At the HSE06+D3(BJ) + transition-state theory with a kT/h prefactor level, a single nitrogen vacancy close to the hBN/1L MoS2 heterointerface (1.8 Å into the h-BN from interface 1, total charge +1, reaction: the N vacancy + H2 → 2 H on its cations) (remark: one path at one site in one model; an end point may not be fully relaxed; may include a change elsewhere in the stack; not checked against measurements) shows a log10 of the zero-point-corrected forward rate per second (at 125 °C) of 11.0, a log10 of the zero-point-corrected forward rate per second (at 400 °C) of 12.0, a log10 of the zero-point-corrected reverse rate per second (at 125 °C) of -12.2 and a log10 of the zero-point-corrected reverse rate per second (at 400 °C) of -1.7.
According to HSE06 + transition-state theory with a kT/h prefactor, regular O atom near the a-Al2O3/a-In3GaZn2O8 interface (3.2 Å into the amorphous Al2O3 from interface 2, total charge +1, reaction: O-H → H on another O, sought towards the channel's middle) (remark: one path at one site in one model; the bonds that change differ from those named; not checked against measurements) has a log10 of the zero-point-corrected forward rate per second (at 125 °C) of -1.1 and a log10 of the zero-point-corrected forward rate per second (at 400 °C) of 4.9.
According to RPBE + transition-state theory with a kT/h prefactor, a C dangling bond (backed by three Si, a C adatom on the hollow site) near the interface of SiO2 on the polar faces of 4H-SiC (model 4) (0.5 Å into the amorphous SiO2 from interface 1, the Si face, (0001), of 4H-SiC against SiO2, total charge 0, reaction: C• + H2 → C-H + H) (remark: one path at one site in one model; the released atom ends up bonded, not free; the same calculation in HSE06 missed its lab check) has a log10 of the zero-point-corrected forward rate per second (at 125 °C) of 9.0, a log10 of the zero-point-corrected forward rate per second (at 400 °C) of 10.8, a log10 of the zero-point-corrected reverse rate per second (at 125 °C) of -14.2 and a log10 of the zero-point-corrected reverse rate per second (at 400 °C) of -2.9.
At the r²SCAN+rVV10 + transition-state theory with a kT/h prefactor level, a non-defective In–O linkage near the a-SiO2/a-InGaZnO4 heterointerface (model 2) (0.4 Å into the amorphous SiO2 from interface 1, total charge 0, reaction: In-O + NH3 → In-NH2 + H-O) (remark: one path at one site in one model; the bonds that change differ from those named; may include a change elsewhere in the stack; not checked against measurements) shows a log10 of the zero-point-corrected forward rate per second (at 125 °C) of -25.9, a log10 of the zero-point-corrected forward rate per second (at 400 °C) of -9.8, a log10 of the zero-point-corrected reverse rate per second (at 125 °C) of 8.0 and a log10 of the zero-point-corrected reverse rate per second (at 400 °C) of 10.2.
At the RPBE + transition-state theory with a kT/h prefactor level, a Si dangling bond (backed by two Si and one O) near the interface of HfO2/SiO2 on Si(001) (0.6 Å into the Si from interface 1, the upper (001) face of Si against SiO2, total charge 0, reaction: Si-H + HCl → Si-Cl + H2) (remark: one path at one site in one model; not checked against measurements) shows a log10 of the zero-point-corrected forward rate per second (at 125 °C) of -22.8 and a log10 of the zero-point-corrected forward rate per second (at 400 °C) of -8.0.
According to HISS + transition-state theory with a kT/h prefactor, V_O near the interface of HfO2/SiO2 on Si0.75Ge0.25(001) pseudomorphically strained to Si (0.3 Å into the Si0.75Ge0.25 from interface 1, the upper (001) face of Si0.75Ge0.25 against SiO2, total charge 0, reaction: Si-Si + HF → Si-F + H-Si) (remark: one path at one site in one model; not checked against measurements) has a log10 of the zero-point-corrected forward rate per second (at 125 °C) of -3.0, a log10 of the zero-point-corrected forward rate per second (at 400 °C) of 3.7, a log10 of the zero-point-corrected reverse rate per second (at 125 °C) of -10.3 and a log10 of the zero-point-corrected reverse rate per second (at 400 °C) of -0.6.
At the HSE06 + transition-state theory with a kT/h prefactor level, an N vacancy in the near-interface region of Si3N4 on polar-face GaN (1.4 Å into the amorphous Si3N4 from interface 2, the N face, (000-1), of GaN against Si3N4, total charge +1, reaction: the N vacancy + H2 → 2 H on its cations) (remark: one path at one site in one model; the bonds that change differ from those named; the reactants have a lower arrangement; not checked against measurements) shows a log10 of the zero-point-corrected forward rate per second (at 125 °C) of 3.0 and a log10 of the zero-point-corrected forward rate per second (at 400 °C) of 7.3.
According to HISS + transition-state theory with a kT/h prefactor, a regular O atom near the interface of amorphous HfO2 on amorphous In3GaZn2O8 (1.1 Å into the amorphous HfO2 from interface 1, total charge +1, reaction: O-H → H on another O, sought towards the channel's middle) (remark: one path at one site in one model; not checked against measurements) has a log10 of the zero-point-corrected forward rate per second (at 125 °C) of -0.8, a log10 of the zero-point-corrected forward rate per second (at 400 °C) of 5.0, a log10 of the zero-point-corrected reverse rate per second (at 125 °C) of 8.0 and a log10 of the zero-point-corrected reverse rate per second (at 400 °C) of 10.2.
At the HISS + transition-state theory with a kT/h prefactor level, a germanium dangling bond back-bonded to three germanium atoms near the interface of GeO2 with Ge(001) (1.5 Å into the Ge from interface 2, total charge +1, reaction: Ge-H + H on an anion → bare Ge + H2) (remark: one path at one site in one model; the reactants have a lower arrangement; not checked against measurements) shows a log10 of the zero-point-corrected forward rate per second (at 125 °C) of -5.5 and a log10 of the zero-point-corrected forward rate per second (at 400 °C) of 2.2.
At the RPBE + transition-state theory with a kT/h prefactor level, a Si dangling bond (backed by three O) near the interface of SiO2 on Si(001) under 1.5% biaxial tension (3.6 Å into the amorphous SiO2 from interface 2, total charge 0, reaction: Si• + H2 → Si-H + H) (remark: one path at one site in one model; the same calculation in HSE06 missed its lab check) shows a log10 of the zero-point-corrected forward rate per second (at 125 °C) of 7.5 and a log10 of the zero-point-corrected forward rate per second (at 400 °C) of 9.9.
According to HISS + transition-state theory with a kT/h prefactor, V_O near the Al2O3/GaN(0001) interface (1.1 Å into the amorphous Al2O3 from interface 2, the N face, (000-1), of GaN against Al2O3, total charge +1, reaction: H in the O vacancy → the vacancy + H on a nearby anion) (remark: one path at one site in one model; not checked against measurements) has a log10 of the zero-point-corrected forward rate per second (at 125 °C) of -16.6, a log10 of the zero-point-corrected forward rate per second (at 400 °C) of -4.3, a log10 of the zero-point-corrected reverse rate per second (at 125 °C) of 1.3 and a log10 of the zero-point-corrected reverse rate per second (at 400 °C) of 6.3.
At the HISS + transition-state theory with a kT/h prefactor level, a regular Ga-O bond near the interface of amorphous Al2O3 on amorphous InGaZnO4 (2.3 Å into the amorphous InGaZnO4 from interface 1, total charge 0, reaction: among the atoms of Ga-O + HF, a step that breaks Ga-O and O-H and forms O-H) (remark: one path at one site in one model; a more direct path may be much lower; not checked against measurements) shows a log10 of the zero-point-corrected forward rate per second (at 125 °C) of 8.6, a log10 of the zero-point-corrected forward rate per second (at 400 °C) of 10.6, a log10 of the zero-point-corrected reverse rate per second (at 125 °C) of 4.2 and a log10 of the zero-point-corrected reverse rate per second (at 400 °C) of 8.0.
According to r²SCAN + transition-state theory with a kT/h prefactor, a regular Si-O bond near the interface of SiO2 on Si0.75Ge0.25(001) strained to Si (0.6 Å into the Si0.75Ge0.25 from interface 1, total charge 0, reaction: Si-O + H2O → Si-OH + H-O) (remark: one path at one site in one model; not checked against measurements) has a log10 of the zero-point-corrected forward rate per second (at 125 °C) of -6.0 and a log10 of the zero-point-corrected forward rate per second (at 400 °C) of 2.0.
According to HISS + transition-state theory with a kT/h prefactor, an O vacancy near the monoclinic-HfO2(001)/amorphous-SiO2 interface (5.9 Å into the monoclinic HfO2 from interface 1, total charge 0, reaction: among the atoms of the O vacancy + H2, a step that breaks Hf-H, Hf-H and Hf-H and forms Hf-H and Hf-H) (remark: one path at one site in one model; a more direct path may be much lower; not checked against measurements) has a log10 of the zero-point-corrected forward rate per second (at 125 °C) of 10.2 and a log10 of the zero-point-corrected forward rate per second (at 400 °C) of 11.6.
According to HISS + transition-state theory with a kT/h prefactor, a Si dangling bond (backed by three Si, a centre of the Pb family) near the interface of Si4O5N2/Si(001) interface (0.9 Å into the Si from interface 1, total charge +1, reaction: among the atoms of Si-H + H in a bond of the channel, a step that breaks Si-H and Si-H and forms Si-Si and H-H) (remark: one path at one site in one model; a more direct path may be much lower; the H2 is bound to the site; the same calculation in HSE06 missed its lab check) has a log10 of the zero-point-corrected forward rate per second (at 125 °C) of -1.9 and a log10 of the zero-point-corrected forward rate per second (at 400 °C) of 4.4.
According to HSE06 + transition-state theory with a kT/h prefactor, near-interface oxygen vacancy in a-Al2O3/a-InGa3Zn2O8 (0.7 Å into the amorphous Al2O3 from interface 1, total charge 0, reaction: the O vacancy + H2 → 2 H on its cations) (remark: one path at one site in one model; the reactants have a lower arrangement; not checked against measurements) has a log10 of the zero-point-corrected forward rate per second (at 125 °C) of 8.5 and a log10 of the zero-point-corrected forward rate per second (at 400 °C) of 10.5.
At the r²SCAN + transition-state theory with a kT/h prefactor level, a regular Si-O bond near the interface of orthorhombic Hf0.5Zr0.5O2(100) on amorphous SiO2 (0.6 Å into the amorphous SiO2 from interface 1, total charge 0, reaction: among the atoms of Si-O + H2O, a step that breaks Hf-O, Hf-O and O-H and forms Hf-O and O-H) (remark: one path at one site in one model; a more direct path may be much lower; not checked against measurements) shows a log10 of the zero-point-corrected forward rate per second (at 125 °C) of -9.1, a log10 of the zero-point-corrected forward rate per second (at 400 °C) of 0.1, a log10 of the zero-point-corrected reverse rate per second (at 125 °C) of 9.4 and a log10 of the zero-point-corrected reverse rate per second (at 400 °C) of 11.1.
At the HSE06 + transition-state theory with a kT/h prefactor level, an N dangling bond (backed by two Ga and one Al) near the interface of Si3N4 on the polar faces of Al0.25Ga0.75N (0.8 Å into the Al0.25Ga0.75N from interface 2, the N face, (000-1), of Al0.25Ga0.75N against Si3N4, total charge 0, reaction: N• + H2 → N-H + H) (remark: one path at one site in one model; the released atom ends up bonded, not free; more than one step, with one saddle converged; not checked against measurements) shows a log10 of the zero-point-corrected forward rate per second (at 125 °C) of 9.1, a log10 of the zero-point-corrected forward rate per second (at 400 °C) of 10.9, a log10 of the zero-point-corrected reverse rate per second (at 125 °C) of 4.1 and a log10 of the zero-point-corrected reverse rate per second (at 400 °C) of 7.9.
At the HISS + transition-state theory with a kT/h prefactor level, V_N near the Al2O3/Al0.25Ga0.75N(0001) interface (6.1 Å into the Al0.25Ga0.75N from interface 2, the N face, (000-1), of Al0.25Ga0.75N against Al2O3, total charge +2, reaction: H in the N vacancy → the vacancy + H on a nearby anion) (remark: one path at one site in one model; not checked against measurements) shows a log10 of the zero-point-corrected forward rate per second (at 125 °C) of -19.4 and a log10 of the zero-point-corrected forward rate per second (at 400 °C) of -6.0.
According to HISS + transition-state theory with a kT/h prefactor, near-interface oxygen vacancy in a-HfO2/a-InGaZnO4 (0.7 Å into the amorphous HfO2 from interface 2, total charge +2, reaction: H in the O vacancy + H on a nearby anion → the vacancy + H2) (remark: one path at one site in one model; the reactants have a lower arrangement; not checked against measurements) has a log10 of the zero-point-corrected forward rate per second (at 125 °C) of 7.7 and a log10 of the zero-point-corrected forward rate per second (at 400 °C) of 10.1.
At the HISS + transition-state theory with a kT/h prefactor level, an O vacancy near the interface of amorphous HfO2 on amorphous Al2O3 (0.1 Å into the amorphous Al2O3 from interface 1, total charge 0, reaction: the O vacancy + H2 → 2 H on its cations) (remark: one path at one site in one model; more than one step, with one saddle converged; a lower spin state wasn't relaxed; not checked against measurements) shows a log10 of the zero-point-corrected forward rate per second (at 125 °C) of -0.5, a log10 of the zero-point-corrected forward rate per second (at 400 °C) of 5.2, a log10 of the zero-point-corrected reverse rate per second (at 125 °C) of -17.7 and a log10 of the zero-point-corrected reverse rate per second (at 400 °C) of -5.0.
At the HSE06 + transition-state theory with a kT/h prefactor level, a regular Al-O bond near the interface of amorphous Al2O3 on bixbyite In2O3(001) (0.4 Å into the amorphous Al2O3 from interface 1, total charge 0, reaction: Al-O + H2O → Al-OH + H-O) (remark: one path at one site in one model; the bonds that change differ from those named; an end point may not be fully relaxed; the path dips below its start; not checked against measurements) shows a log10 of the zero-point-corrected forward rate per second (at 125 °C) of -2.0 and a log10 of the zero-point-corrected forward rate per second (at 400 °C) of 4.3.
At the RPBE + transition-state theory with a kT/h prefactor level, a Si•(Si₂Ge) dangling bond near the SiO2/Si0.5Ge0.5(001) interface with the Si0.5Ge0.5 held to the Si in-plane lattice (0.8 Å into the Si0.5Ge0.5 from interface 2, total charge 0, reaction: Si• + H2 → Si-H + H) (remark: one path at one site in one model; the released atom ends up bonded, not free; the same calculation in HSE06 missed its lab check) shows a log10 of the zero-point-corrected forward rate per second (at 125 °C) of 1.5 and a log10 of the zero-point-corrected forward rate per second (at 400 °C) of 6.4.
At the HSE06 + transition-state theory with a kT/h prefactor level, an O vacancy near the interface of amorphous HfO2 on amorphous InGaZn4O7 (5.4 Å into the amorphous HfO2 from interface 1, total charge +2, reaction: H in the O vacancy + H on a nearby anion → the vacancy + H2) (remark: one path at one site in one model; not checked against measurements) shows a log10 of the zero-point-corrected forward rate per second (at 125 °C) of -1.7, a log10 of the zero-point-corrected forward rate per second (at 400 °C) of 4.5, a log10 of the zero-point-corrected reverse rate per second (at 125 °C) of 9.5 and a log10 of the zero-point-corrected reverse rate per second (at 400 °C) of 11.1.
At the r²SCAN+rVV10 + transition-state theory with a kT/h prefactor level, a regular Si-O bond near the interface of SiO2 on the polar faces of Al0.25Ga0.75N (1.6 Å into the amorphous SiO2 from interface 1, the metal face, (0001), of Al0.25Ga0.75N against SiO2, total charge 0, reaction: Si-O + H2 → Si-H + H-O) (remark: one path at one site in one model; may include a change elsewhere in the stack; not checked against measurements) shows a log10 of the zero-point-corrected forward rate per second (at 125 °C) of -3.8, a log10 of the zero-point-corrected forward rate per second (at 400 °C) of 3.3, a log10 of the zero-point-corrected reverse rate per second (at 125 °C) of -5.4 and a log10 of the zero-point-corrected reverse rate per second (at 400 °C) of 2.3.
According to RPBE + transition-state theory with a kT/h prefactor, a threefold-coordinated Ga with a dangling bond, bonded to two As and one O, near the interface of Al2O3 on the cation-terminated In0.5Ga0.5As(001) surface (0.5 Å into the In0.5Ga0.5As from interface 2, the lower cation-terminated (001) face of In0.5Ga0.5As against Al2O3, total charge 0, reaction: Ga-H → H in one of that atom's back bonds) (remark: one path at one site in one model; the bonds that change differ from those named; not checked against measurements) has a log10 of the zero-point-corrected forward rate per second (at 125 °C) of -3.8, a log10 of the zero-point-corrected forward rate per second (at 400 °C) of 3.2, a log10 of the zero-point-corrected reverse rate per second (at 125 °C) of 2.3 and a log10 of the zero-point-corrected reverse rate per second (at 400 °C) of 6.9.
According to HSE06 + transition-state theory with a kT/h prefactor, a near-interface O vacancy in a-Al2O3/β-Ga2O3(-201) (1.1 Å into the amorphous Al2O3 from interface 1, total charge +1, reaction: H in the O vacancy → the vacancy + H on a nearby anion) (remark: one path at one site in one model; not checked against measurements) has a log10 of the zero-point-corrected forward rate per second (at 125 °C) of -13.0 and a log10 of the zero-point-corrected forward rate per second (at 400 °C) of -2.2.